Calculated properties

With r²SCAN, we obtain for HfZr5N2 (C2) a formation energy per atom of -1.05 eV/atom.

With HSE06, we obtain for SrLa2AlC (P4/mmm) a formation energy per atom of -0.05 eV/atom.